DFT results

Crystal  Space group  System  Theory  Remark  Result  measured
Cs2NaPt3RhTe6  R-3m, No. 166  -  hybrid DFT (HSE06)  -  computed Eg 1.25 eV  -
ZnTe  P6422  -  DD-r2SCANH with spin-orbit coupling  -  computed Eg 1.39 eV  ZnTe (cubic, F-43m): band gap = 2.26 eV (300 K)
CeTiO4  I41/amd, No. 141  -  r2SCAN+U  -  net magnetic moment μ 0.00 μB per atom  -
CaCo2O4  Cmcm, No. 63  -  DFT (r2SCAN)  -  average volume per atom 9.4 Å^3/atom  -
InTiNbO6  P42nm  -  DFT (r2SCAN)  -  average volume per atom 11.6 Å^3/atom  -
ZnGa2Ge2O8  Cmce  -  DFT (r2SCAN)  -  net magnetic moment μ 0.00 μB per atom  -
SnAs2  Pnnm, No. 58  -  DFT (r2SCAN)  -  E_form 0.01 eV/atom  -
MgCu2Si2(103) surface  I4/mmm, No. 139  -  DFT (PBEsol)  -  work function Φ 4.59 eV  -
Li2MgAg(331) surface  Fm-3m, No. 225  -  DFT (r2SCAN)  -  γ_surf 0.73 J m⁻²  -
KPt3P  P4mm  -  DFT (PBEsol)  -  incompressibility 143 GPa  -
CsTiMoO4(AsO4)  P-1  -  DFT (r2SCAN)  -  computed Eg 2.38 eV  -
La2SiP2O2  Ibam, No. 72  -  DFT (r2SCAN)  -  incompressibility 61 GPa  -
Ag6Mg3Ge4O12  C2/m, No. 12  -  r2SCAN, from the optical spectrum  -  plasma frequency of the conduction electrons 3.69 eV  -
HgZnSeS  R3m, No. 160  -  Boltzmann equation in r2SCAN+rVV10  -  fraction of the phonon thermal conductivity carried by interband tunneling at room temperature (r2SCAN BTE) 4.89 %; r2SCAN Boltzmann-transport lattice thermal conductivity anisotropy (highest/lowest direction) at room temperature 2.10; lowest principal lattice thermal conductivity at room temperature from the phonon Boltzmann equation with r2SCAN force constants 0.98 W/m-K; r2SCAN Boltzmann-equation mean phonon linewidth relative to frequency at room temperature 5.35 %; directionally averaged lattice thermal conductivity κL at room temperature from the r2SCAN phonon BTE 1.70 W/m-K  -
Y8Si6H7Br8F21  P1, No. 1  -  DFT (r2SCAN)  -  E_form -2.71 eV/atom  -
Bi2CdSe4  Fd-3m  (100) surface  DFT (r2SCAN)  -  ionization potential 5.47 eV  -
BaSrIn4I8  I-4  -  r2SCAN+rVV10  -  incompressibility 21 GPa  -
MgCrRhO4  Imma, No. 74  -  r2SCAN+U  -  average volume per atom 10.7 Å^3/atom  -
BaY4Ga2Te4  P63/mmc, No. 194  -  DFT (r2SCAN)  -  net magnetic moment μ 0.00 μB per atom  -
rock-salt SnSe  Fm-3m  -  hybrid DFT (HSE06)  -  E_form -0.40 eV/atom  SnSe (Pnma): formation enthalpy = -94.1 kJ/mol (298 K)
VF2  Pmn21, No. 31  -  r2SCAN+U  -  volumetric mass density 3.86 g/cm^3; energy relative to competing phases 28 meV/atom  VF2 (P42/mnm): density = 3.96 g/cm³ (293 K)
SrSm2Se4  I-42d  (321) surface  DFT (r2SCAN)  -  γ_surf 0.62 J m⁻²  -
CsAuP  Cmce, No. 64  -  r2SCAN+rVV10  -  E_form -0.59 eV/atom  -
Be2TiSiN4  I-42m  temperature: 300, grain: 20  Boltzmann equation in PET-MAD, on a structure that the potential relaxed and DFT didn't  -  relative weight of the Wigner coherence term in κ_lat at room temperature (BTE with an ML interatomic potential) 0.44 %; relative contribution of four-phonon processes to the scattering of heat-carrying modes at room temperature, from the Boltzmann transport equation with a machine-learned potential 2.5 %; MLIP-BTE mean free path Λ50 at 50% thermal conductivity accumulation at room temperature 82.2 nm; BTE-calculated a-axis lattice thermal conductivity κL at room temperature using a machine learning potential (MLP) 56.49 W/m-K; κL along b at room temperature (BTE, MLIP) 56.49 W/m-K; lattice thermal conductivity κL in the c direction at room temperature from the phonon BTE with a machine learning interatomic potential 38.88 W/m-K  -
Ru3IrSb9Te3  R3, No. 146  -  DFT (r2SCAN)  -  computed Eg 0.49 eV  -
WO3  P212121, No. 19  -  DFT (r2SCAN)  without LO-TO splitting  highest optical phonon frequency at Γ 1076 cm-1  -
skutterudite IrP3  -  -  DFT (r2SCAN)  -  computed Eg 0.31 eV  -
Ba4Sr4PbFe4Sn2O16Cl6  P-4m2, No. 115  -  r2SCAN+U  -  E_form -2.43 eV/atom  -
BaTaO3  Pm-3m, No. 221  -  DFT (r2SCAN)  -  minimum plasma frequency over polarization directions 4.87 eV; second-highest principal plasma energy divided by the highest 1; total solar absorptance of a smooth, flat surface 38 %; light transmittance τv of a layer of thickness 10 nm under daylight illumination 85 %; negative of the ratio of the real to the imaginary part of the permittivity at 633 nm 1.86; reflectance (633 nm) 61 %  -
Hg3As4O8  P21/c, No. 14  -  r2SCAN+rVV10  -  modulus of rigidity 9 GPa; tensile modulus 24 GPa  -
monoclinic BaIrO3  C2/m, No. 12  -  r2SCAN, from the optical spectrum  -  plasma frequency of the conduction electrons 0.47 eV  -
Ra3GeO  P63/mmc  -  r2SCAN+rVV10  -  average volume per atom 33.1 Å^3/atom  -